First-principles data

Calculations on Nb-doped α-Ga₂O₃ (R-3c) with 3.12% of the Ga sites substituted (1.3×10²¹ cm⁻³) (without spin-orbit coupling, periodic arrangement of neutral dopant atoms, undoped bulk r2SCAN cell dimensions) with HSE06 on r2SCAN geometries (remark: not checked against measurements) yield a theoretical mean energy of the majority-spin Nb d level in the gap relative to the VBM of 4.21 eV, a theoretical lower band edge of the majority-channel Nb d gap level with respect to the VBM of 4.20 eV, a theoretical top of the spin-majority Nb d states within the gap relative to the valence band maximum of 4.22 eV, a percent occupancy of the majority-spin Nb d level in the forbidden gap of 100 % and a share on Nb of the majority-spin Nb d level in the gap of 80 %.